{"formula": "CsCl-type NiMn", "case": "under uniaxial strain of +4.5% in the [111] direction, other dimensions fixed", "xc": "LDA", "net magnetization [μ_B/atom]": 2.18}